At the DFT-r2SCAN level, orthorhombic Ti₅VNiPd (#25) (biaxially strained by +1.5% in the (100) plane) shows a longest distance from Ti to its first shell of neighbours of 3.082 Å and a strain normal to the (100) plane of -1.267 %. According to DFT (LDA), SnGe6Si (P3m1) has a volume of 22.8 Å³/atom.